Bi1 Sb1 Te3 (C2/m), free-standing 2D crystal, 2 layers / r2SCAN+D3(BJ) / VBM depth below vacuum: 4.89 eV
In2 Se1 Te1 (R3m), free-standing 2D crystal, 1 layer / LDA (VWN) / directional harmonic mean hole mass ⟨1/mh*⟩⁻¹: 0.212 mₑ
15R-zinc sulfide / PBE / computed smallest valence-to-conduction band gap at the same k-point: 2.039 eV [experiment: ZnS (β, F-43m): band gap 3.6 eV (0 K)]
As1 Nb1 P1 Ta1 (Imm2) / MACE-MPA-0 (machine-learned potential) (remark: without LO-TO splitting) / highest optical phonon frequency at Γ: 320 cm^-1
GaAl2NP2 (I-4m2) / HSE06@PBE / computed smallest valence-to-conduction band gap at the same k-point: 1.148 eV
Mo2 S3 Se1 (Cm), free-standing 2D crystal, 1 layer / rVV10 (remark: doubtful) / VBM depth below vacuum: 6.06 eV
Al1 Ta1 (R-3m) / PBE / atomic volume: 17.3 Å³ per atom
(11-20) hcp hafnium surface (P63/mmc), 8.0 Å film / PBE / average nearest-neighbour interatomic distance: 3.017 Å / distance between the top and bottom atomic planes of the slab: 6.112 Å / separation of the closest pair of atoms: 3.006 Å
ZrTiSe4 (P2/m), sheet, 2 layers / PBE (remark: doubtful) / average DOS within approximately ±0.2 eV of the Fermi level: 0.168 states/eV per atom
Pt1 S2 Sn1 Te2 (Cm) / PBE0 / computed largest Eg near the Fermi energy: 0.565 eV / computed E_gap (HOMO-LUMO): 0.565 eV
Cd5 S2 Se2 Te1 (I-4m2) / PBEsol (remark: without LO-TO splitting) / highest optical phonon frequency at Γ: 265 cm^-1
(11-20) wurtzite aluminum nitride surface, 6.3 Å film / PBE / VBM depth below vacuum: 5.83 eV [experiment: AlN (P63mc): ionisation energy 9.5 eV (air-exposed epitaxial film, unchanged after sputter and anneal, synchrotron ARUPS)]